{"compound": "α-aluminum oxide", "space_group": "R-3c, No. 167", "system": "lead-on-aluminum substitution, charge 0, spin 1/2, about C3 symmetry", "method": "r2SCAN on HSE06 geometries", "spin population summed over all Al atoms [electrons]": 0.00, "spin population summed over all O atoms [electrons]": 0.68, "spin population summed over all Pb atoms [electrons]": 0.33}
{"compound": "gaseous Ti(NH2)2(NMe2)", "system": "name: diamido(dimethylamido)titanium", "method": "binary-encounter-Bethe (BEB) theory on G0W0 levels//ωB97X-D3(BJ)", "remark": "not checked against measurements", "total cross section for ionization by electron impact at 8 eV [Å²]": 0.138, "total cross section for ionization by electron impact at 10 eV [Å²]": 0.747, "total cross section for ionization by electron impact at 12 eV [Å²]": 1.83, "total cross section for ionization by electron impact at 15 eV [Å²]": 3.88, "total cross section for ionization by electron impact at 20 eV [Å²]": 7.95, "total cross section for ionization by electron impact at 30 eV [Å²]": 13.6}
{"compound": "luzonite-type AlAs4Ga3", "system": "oxygen interstitial, an ordered alloy", "method": "DFT-r2SCAN", "shortest O–Al separation, defect charge -2 [Å]": 1.84}
{"compound": "reaction Ir(C2H4)2Cp(g) + 5/6 chd(g) → Ir(s) + 25/18 C6H6(g) + 17/6 C2H4(g)", "system": "chd: 1,3-cyclohexadiene", "method": "optB88-vdW//rev-vdW-DF2", "remark": "this method missed its lab check, putting depositions too far uphill", "reaction energy (electronic) [eV]": -0.89, "Gibbs free energy change at 200 °C for gaseous reactants and products each at 1 bar [eV]": -2.76, "Gibbs free energy change at 300 °C for gaseous reactants and products each at 1 bar [eV]": -3.12, "Gibbs free energy change at 400 °C for gaseous reactants and products each at 1 bar [eV]": -3.47}